Calculated properties

Calculations on an In atom (bonded to 5 O at 2.02 to 2.15 Å; 4.2 Å from the defect's centre; 4.7 Å into the amorphous InGaZnO4 from the interface) at interstitial O (charge +1; spin moment 1 μB; 2.7 Å into the amorphous InGaZnO4 from the interface) in a stack of amorphous InGaZnO4 capped with amorphous SiO2 with HSE06 hybrid DFT (remark: one small model of the interface; includes a wider rearrangement of the stack) yield an intrinsic-atomic-orbital (IAO) charge of In (ground state) of 1.18 e.